Computed values

Within HISS, O vacancy with added F near the amorphous La2O3/amorphous SiO2 interface (distance from interface 1 into the amorphous La2O3: 1.8 Å) (remark: one site in one model; a metastable level in HSE06; the glass itself may hold the carrier; the same calculation in HSE06 missed its lab check) is found to have an ε(0/-1) − E_VBM, a-La2O3 of 4.89 eV.